compound; space group; theory; result
Ag4Au3In; Immm; r²SCAN; "reflectance at 450 nm 61 %; reflectance at 550 nm 79 %; reflectance at 633 nm 87 %; reflectance at 650 nm 89 %"
Ba2CuAsP; Cmc21; r2SCAN+rVV10; "color coordinate L* 61; a* coordinate in CIELAB color space 3; CIE 1976 b* coordinate 0.00; C* 3"
YAuIn2; I4/mmm; r²SCAN; "In 5p electron count per atom (filled states) 2.1; occupied In 5p band centre relative to E_F -3.02 eV"
Pt4GeSi; P4/mmm; HSE; calculated band gap E_g 0.00 eV